DFT results

DFT-PBEsol run on IrIn2 [Fm-3m] finished: softest optical mode frequency at q = 0 (negative if unstable) = 146.2 cm⁻¹
MACE-MPA-0 (machine-learned potential) run on monoclinic Pt4La3Ge2 [C2/m] finished: softest optical mode frequency at q = 0 (negative if unstable) = 30.83 cm⁻¹
SevenNet-0 (machine-learned potential) run on BaTiV2O8 [P-3m1] finished: softest optical mode frequency at q = 0 (negative if unstable) = -43.89 cm⁻¹
DFT-PBEsol run on Ti3TaNb2Ru6 [P-3m1] finished: softest optical mode frequency at q = 0 (negative if unstable) = 74.58 cm⁻¹
DFT-PBEsol run on orthorhombic GaCr3C [Cmcm] finished: softest optical mode frequency at q = 0 (negative if unstable) = 138.9 cm⁻¹
PET-MAD-S 1.6 (machine-learned potential) run on cubic SnCuSb [F-43m] finished: softest optical mode frequency at q = 0 (negative if unstable) = 90.59 cm⁻¹
MACE-MPA-0 (machine-learned potential) run on tetragonal Sn3YLa4 [I4/mcm] finished: softest optical mode frequency at q = 0 (negative if unstable) = 44.20 cm⁻¹
DFT-PBEsol run on monoclinic Sn4Ni2Pd [C2/m] finished: softest optical mode frequency at q = 0 (negative if unstable) = 90.36 cm⁻¹